Computed values

[PET-MAD-S 1.6+D3(BJ) (machine-learned potential)] Ga₄TeSe₂S in Pm: formation energy = -0.6 eV/atom
[PET-OMat-S (machine-learned potential)] Al₄AsP₃ in P3m1: formation energy = -0.6 eV/atom
[MS2] MgLa2 in C2/c (remark: doubtful: it includes the strain energy of another functional's geometry): formation energy = 0.0 eV/atom
[DFT-LDA] ZrSiO₄ in F4̄3m: formation energy = -3.2 eV/atom; vs expt.: ZrSiO4 (phase not stated): formation enthalpy = -2036 kJ/mol (298 K)